Computed values

Task: estimate the PET-OMat-S (machine-learned potential) result for In2Ga3PSb4 (R3m, rhombohedral).
Answer: bulk modulus K 42 GPa

Task: estimate the DFT-HSE06 result for the (010) surface of Y2Hf2N3 (C2/m) (5.0 Å film).
Answer: computed E_gap 0.00 eV

Q: What does CHGNet 0.3.0 (machine-learned potential) give for the (11-20) surface of In2Al2P3As (P3m1) (8.1 Å film)?
A: The specific surface energy is 0.28 J/m^2.

Task: estimate the DFT-r2SCAN result for P-site S (SP) (site 4 of 8) in TlP5 (Pmc21, orthorhombic) (1 in 20).
Answer: length of lattice vector a 6.521 Å, unit-cell edge length b 7.120 Å, cell parameter along the c axis 12.27 Å, average of the 2 shortest interatomic distances from the doping site 2.164 Å and per-atom volume change ΔV/V0 -0.394 %

Task: estimate the SevenNet-l3i5 (machine-learned potential) result for Ba3La2Y2O9 (R3, rhombohedral).
Answer: θD^el 335.9 K

Task: estimate the DFT-r2SCAN result for Ca-site Na (NaCa) in CaAuIn2 (Cmcm, orthorhombic) (1 in 8).
Answer: length of lattice vector a 4.571 Å, unit-cell edge length b 10.83 Å, cell parameter along the c axis 7.629 Å, average of the 13 shortest interatomic distances from the doping site 3.377 Å and per-atom volume change ΔV/V0 -0.128 %

Q: What does DFT-PBEsol give for ZnC4H2O4 (C2/c)?
A: The computed max. energy gap near EF is 3.154 eV and the computed energy separation between the highest filled and lowest empty states is 3.154 eV.

Q: What does PET-OMat-S (machine-learned potential) give for TiTe4 (P4/mcc, tetragonal)?
A: The bulk modulus K is 30 GPa.

Task: estimate the DFT-r2SCAN result for In-site Pb (PbIn) (site 2 of 2) in In3Ga2AlAs6 (P2, monoclinic) (1 in 6).
Answer: length of lattice vector a 5.906 Å, unit-cell edge length b 5.982 Å, cell parameter along the c axis 9.317 Å, average of the 4 shortest interatomic distances from the doping site 2.760 Å and per-atom volume change ΔV/V0 1.959 %

Task: estimate the MACE-MPA-0 (machine-learned potential) result for a (0 1 0)-oriented surface of In4GaPAs4 (Cm, monoclinic) (6.3 Å film).
Answer: specific surface energy 0.50 J/m^2

Q: What does DFT-HSE06 give for Y8CuAu5Zn2 (I4/mmm) (remark: doubtful: it includes the strain energy of another functional's geometry)?
A: The enthalpy of formation is -0.70 eV per atom.

Task: estimate the DFT-PBEsol result for a (1 0 1)-oriented surface of FeNi5 (P4/mmm, tetragonal) (11.9 Å film).
Answer: net magnetization 0.98 μB/atom

Q: What does DFT-HSE06 give for a neutral Cl antisite on the Pd site (ClPd) in K2PdF3Cl (Amm2, orthorhombic) (28-atom cell)?
A: The computed max. energy gap near EF is 2.489 eV, the computed energy separation between the highest filled and lowest empty states is 0.085 eV, the total spin moment ms of the cell is 1 μ_B and the highest spin moment of any atom is 0.205 μ_B.

Q: What does PET-MAD-S 1.6 (machine-learned potential) give for SnC (R-3m, rhombohedral)?
A: The cell volume per atom is 16.5 Å³ per atom.

Task: estimate the DFT-PBEsol result for Se substituting for S (site 2 of 2) in Cu2HgSnS3Te (Cm) (1 in 12).
Answer: substitutional energy 0.11 eV

Task: estimate the DFT-HSE06 result for a neutral Au antisite on the Zr site (AuZr) (14-fold site) in Zr4PdAu (P4/mmm, tetragonal) (24-atom cell).
Answer: electronic DOS in a window of about ±0.4 eV centered on the Fermi energy 0.621 states/eV per atom

Task: estimate the vdW-DF3-opt2 result for a (1 0 0)-oriented surface of Ge2Si (P2/m, monoclinic) (10.3 Å film, hydrogen-capped) (remark: doubtful: it includes the strain energy of another functional's geometry).
Answer: E_surf with the bulk solid and H2 molecules as reference states 0.529 J/m^2

Task: estimate the DFT-PBEsol result for O-site S (SO) (site 3 of 4) in Y3BiO7 (Cmcm, orthorhombic) (1 in 28).
Answer: substitutional energy 3.72 eV

Q: What does optB88-vdW give for Au5Cu3 (Cmmm, orthorhombic)?
A: The electronic DOS in a window of about ±0.4 eV centered on the Fermi energy is 0.278 states/eV per atom.

Task: estimate the DFT-r2SCAN result for TaNb5C3 (R3, rhombohedral).
Answer: electronic DOS in a window of about ±0.4 eV centered on the Fermi energy 0.370 states/eV per atom

Q: What does HISS give for a (1 0 0)-oriented surface of AuSn (Pnma, orthorhombic) (4.3 Å film)?
A: The computed E_gap is 0.00 eV.
As measured, bulk AuSn (B8_1, P63/mmc) has a band gap of 0 eV (a metal, no gap).

Q: What does PBEsol+DMFT give for Rh4NiZnIn2 (P4/mmm, tetragonal)?
A: The largest paramagnetic-state d-shell local moment at long times is 0.774 μ_B and the instantaneous d-shell moment (maximum over sites) is 1.151 μ_B.

Q: What does DFT-HSE06 give for a neutral B interstitial (B_i) in ZrTaSi (P4/nmm, tetragonal) (24-atom cell)?
A: The electronic DOS in a window of about ±0.4 eV centered on the Fermi energy is 0.333 states/eV per atom.

Q: What does DFT-PBEsol give for a (0 1 0)-oriented surface of AgBi2S3Cl (P21/m, monoclinic) (4.0 Å film)?
A: The specific surface energy is 0.28 J/m^2.